Computed values

A sheet of In2Ga2SSe3 (Cm) (2 layers) was studied in DFT (r2SCAN) (remark: doubtful), where its ionisation energy equals 6.2 eV.
A sheet of Sb2Te3 (Pnma) (1 layer) was studied in HSE06@PBE, where its ionisation energy equals 5.0 eV.
Within PBEsol+U, MgNiO<sub>2</sub>(10-10) (R-3m) (3.5 Å film) is found to have an ionisation energy of 5.2 eV.
Within hybrid DFT (HSE06), Ga<sub>2</sub>AlNAs<sub>2</sub>(0 1 0) (Imm2) (7.7 Å film) is found to have an ionisation energy of 4.9 eV.